| Compound | Symmetry | Method | Plasma frequency [eV] | r.m.s. Fermi speed [×10⁵ m/s] | ρλ [×10⁻¹⁶ Ω m²] | Lowest free-carrier plasma energy [eV] | Drude plasma energy (maximum over directions) [eV] | Electrical resistivity times electron mean free path (ρ·λ) for transport along the best axis [×10⁻¹⁶ Ω m²] |
|---|---|---|---|---|---|---|---|---|
| Mn2CrTiTe6 | R3 | r2SCAN+rVV10 | 1.93 | 3.27 | 46.3 | 1.71 | 2.31 | 35.2 |
| Ta5Mo4Ir | P4/mmm | DFT-r2SCAN | 4.90 | 5.46 | 12.2 | 4.03 | 5.28 | 10.5 |
| ZnNb2Se4 | C2/m | DFT-r2SCAN | 1.97 | 2.86 | 41.1 | 1.42 | 2.34 | 33.5 |
| BiCu2Se3 | C2/m | r2SCAN+rVV10 | 2.22 | 2.51 | 26.4 | 1.53 | 3.01 | 14.9 |
| MgPtSn2 | P21/m | DFT-r2SCAN | 4.71 | 7.86 | 18.8 | 3.79 | 5.17 | 15.9 |
| La4AgAu3 | Pm | DFT-r2SCAN | 2.45 | 3.10 | 28.4 | 2.19 | 2.64 | 24.2 |
| Sr2Rh4AuSb3 | P-4m2 | DFT-r2SCAN | 3.19 | 3.61 | 18.4 | 2.41 | 3.52 | 15.0 |
| ordered MnAs0.5P0.5 | Pmmn | DFT-r2SCAN | 2.74 | 3.10 | 22.9 | 2.18 | 3.09 | 17.9 |